Simulation summary

## Li5NBr2 (Immm), at 300 kelvin
r2SCAN results
median heat-carrier MFP: 20 nm
median group speed of heat-conducting phonon modes: 2.4 km/s
κ-weighted median phonon relaxation time: 7.3 ps

## TmWO4Cl (P-1), at 300 K
r2SCAN results
median heat-carrier MFP: 22 nm
median group speed of heat-conducting phonon modes: 2.2 km/s
κ-weighted median phonon relaxation time: 8.9 ps

## Sr2CaTeO6 (P21/c), at 300 K
r2SCAN results
median heat-carrier MFP: 27 nm
median group speed of heat-conducting phonon modes: 3.2 km/s
κ-weighted median phonon relaxation time: 8.9 ps

## Ba2CrO4 (P2_1/c), at 300 kelvin
r2SCAN+U results
median heat-carrier MFP: 4.3 nm
median group speed of heat-conducting phonon modes: 2.0 km/s
κ-weighted median phonon relaxation time: 2.1 ps

## H-type La2Si2O7 (P-1), at 600 kelvin
r2SCAN results
median heat-carrier MFP: 9.9 nm
median group speed of heat-conducting phonon modes: 2.6 km/s
κ-weighted median phonon relaxation time: 3.0 ps

## orthorhombic Y2TiO5 (Pnma), at 300 kelvin
r2SCAN results
median heat-carrier MFP: 59 nm
median group speed of heat-conducting phonon modes: 3.6 km/s
κ-weighted median phonon relaxation time: 15 ps

## Rb3Mn2Br2Cl5 (I4/mmm), at 300 kelvin
r2SCAN+U+rVV10 results
median heat-carrier MFP: 5.3 nm
median group speed of heat-conducting phonon modes: 1.8 km/s
κ-weighted median phonon relaxation time: 3.4 ps

## LuTiO3 (Pnma), at 300 kelvin
r2SCAN+U results
median heat-carrier MFP: 31 nm
median group speed of heat-conducting phonon modes: 2.7 km/s
κ-weighted median phonon relaxation time: 10 ps

## ordered ZnTe0.5Se0.5 (P-4m2), at 600 kelvin
r2SCAN+rVV10 results
median heat-carrier MFP: 70 nm
median group speed of heat-conducting phonon modes: 2.1 km/s
κ-weighted median phonon relaxation time: 30 ps

## Sr3Mn2FeO9 (P-3m1), at 300 K
r2SCAN+U results
median heat-carrier MFP: 16 nm
median group speed of heat-conducting phonon modes: 3.5 km/s
κ-weighted median phonon relaxation time: 5.2 ps

## CaGaB3O7 (Cmme), at 600 kelvin
r2SCAN results
median heat-carrier MFP: 3.2 nm
median group speed of heat-conducting phonon modes: 4.3 km/s
κ-weighted median phonon relaxation time: 1.1 ps

## Ni3B (Pnma), at 600 kelvin
r2SCAN results
median heat-carrier MFP: 9.5 nm
median group speed of heat-conducting phonon modes: 3.0 km/s
κ-weighted median phonon relaxation time: 2.9 ps

## Ge2O3 (R-3), at 300 kelvin
r2SCAN+rVV10 results
median heat-carrier MFP: 200 nm
median group speed of heat-conducting phonon modes: 3.8 km/s
κ-weighted median phonon relaxation time: 51 ps

## Cd2BeO3 (Cmc2_1), at 300 kelvin
r2SCAN results
median heat-carrier MFP: 74 nm
median group speed of heat-conducting phonon modes: 2.4 km/s
κ-weighted median phonon relaxation time: 22 ps

## YVF7 (P2_1/c), at 300 kelvin
r2SCAN+U results
median heat-carrier MFP: 15 nm
median group speed of heat-conducting phonon modes: 3.0 km/s
κ-weighted median phonon relaxation time: 4.2 ps

## huntite-type YGa3(BO3)4, at 300 kelvin
r2SCAN results
median heat-carrier MFP: 11 nm
median group speed of heat-conducting phonon modes: 3.1 km/s
κ-weighted median phonon relaxation time: 3.4 ps

## SrLaCuGaO5 (Cm), at 300 kelvin
r2SCAN results
median heat-carrier MFP: 19 nm
median group speed of heat-conducting phonon modes: 2.8 km/s
κ-weighted median phonon relaxation time: 6.4 ps

## ZnCoCr4O8 (F-43m), at 300 kelvin
r2SCAN+U results
median heat-carrier MFP: 240 nm
median group speed of heat-conducting phonon modes: 3.8 km/s
κ-weighted median phonon relaxation time: 50 ps

## CaNi(AsO4)(OH) (P212121), at 600 K
r2SCAN+U results
median heat-carrier MFP: 11 nm
median group speed of heat-conducting phonon modes: 3.3 km/s
κ-weighted median phonon relaxation time: 3.2 ps

## Ca6ZrSe8 (Fm-3m), at 600 kelvin
r2SCAN+rVV10 results
median heat-carrier MFP: 12 nm
median group speed of heat-conducting phonon modes: 2.2 km/s
κ-weighted median phonon relaxation time: 5.3 ps

## Zn2MnSbO6 (P1), at 600 K
r2SCAN+U results
median heat-carrier MFP: 18 nm
median group speed of heat-conducting phonon modes: 3.3 km/s
κ-weighted median phonon relaxation time: 5.2 ps

## Tb6OsI10 (P-1), at 300 kelvin
r2SCAN+rVV10 results
median heat-carrier MFP: 29 nm
median group speed of heat-conducting phonon modes: 1.3 km/s
κ-weighted median phonon relaxation time: 21 ps

## GaRhO3 (R-3), at 300 K
r2SCAN results
median heat-carrier MFP: 88 nm
median group speed of heat-conducting phonon modes: 4.0 km/s
κ-weighted median phonon relaxation time: 21 ps

## CsGdMo2O8 (P2/c), at 300 kelvin
r2SCAN results
median heat-carrier MFP: 2.5 nm
median group speed of heat-conducting phonon modes: 1.6 km/s
κ-weighted median phonon relaxation time: 1.9 ps